r²SCAN+rVV10 gives one Ta atom on free-standing monolayer 1H-MoSe2 with a vacancy of one Mo and three of its Se neighbours (cut from the upper face) (remark: not checked against measurements; leaving the opening costs more) a barrier to pass through the sheet from its deepest site of 1.28 eV.